formula, case, method, remark, lowest stable charge state [e]
m-ZrO₂, Ga–Ta defect pair (Ga_Zr–Ta_Zr), hybrid DFT (HSE06), some electrons of Ga_Zr–Ta_Zr(-3) may be the host's own; shallow levels aren't counted, -3